## cubic Mo3Nb (Pm-3n, cubic)
DFT-r2SCAN results
density of states within about 0.2 eV of the Fermi level: 0.681 states/eV per atom

## tetragonal AuInO (P-42m, tetragonal)
DFT-HSE06 results
theoretical band gap: 0.00 eV

## tetragonal Cu3Co (I4/mmm, tetragonal)
EAM (force field) results
shear modulus (Hill average): 55.58 GPa
Young's modulus (Hill average): 145.7 GPa
elastic constant C11: 167.0 GPa
elastic constant C12: 110.0 GPa
elastic constant C13: 108.9 GPa
elastic constant C33: 164.9 GPa

## W3VSSe7 (P3m1)
PBE+D3(BJ) results
volume: 19.4 Å³ per atom

## tetragonal Cu3PTe4 (I-42m, tetragonal), biaxial ε∥ = +2%, (100) plane
MACE-MPA-0 (machine-learned potential) results
energy relative to the unstrained cell: 3.576 meV/atom
mean in-plane stress, positive in tension: 1.078 GPa

## orthorhombic Cd4Mg2SeTe5 (Pmm2, orthorhombic)
PET-MAD-S 1.6 (machine-learned potential) results
volume: 33.6 Å³ per atom

## orthorhombic Au2K2I3Cl3 (Fmm2, orthorhombic)
DFT-HSE06 results
theoretical band gap: 0.89 eV

## monoclinic Mo6C5 (C2/m, monoclinic), (001) plane strained biaxially by +1.6%, remaining dimensions unchanged
DFT-PBE results
density of states within about 0.4 eV of the Fermi level: 0.610 states/eV per atom
energy relative to the unstrained cell: 7.513 meV/atom
mean in-plane stress, positive in tension: 6.241 GPa

## ZrSSe, 2D form
DFT-PBEsol results
mean distance to the nearest neighbour: 2.590 Å
height between the outermost atoms: 3.027 Å
lattice constant a: 3.685 Å
mean distance from the Zr site to its 6 nearest neighbours: 2.613 Å

## MgSO4 (Cmcm), -1.5% biaxial strain in the (001) plane
HSE06@PBE results
theoretical band gap: 8.03 eV

## SnS, sheet
DFT (LDA) results
ionization energy: 4.58 eV

## tetragonal Hg4CdSe5 (I-4m2, tetragonal)
DFT-PBE results
volume: 30.6 Å³ per atom

## α-titanium, (0001) plane strained biaxially by +1.5%, remaining dimensions unchanged
DFT-r2SCAN results
remark: without LO-TO splitting
highest zone-center phonon: 163 cm⁻¹

## half-Heusler BiMgLi (F-43m, cubic)
DFT-PBEsol results
remark: without LO-TO splitting
highest zone-center phonon: 265 cm⁻¹

## tetragonal Co3Zr2Ba2O8 (I4/mmm, tetragonal)
DFT-PBE results
remark: doubtful
largest spin moment on one atom: 1.318 μB

## ZrTiGe2 (Cmmm)
DFT-PBE results
remark: without LO-TO splitting
highest zone-center phonon: 262 cm⁻¹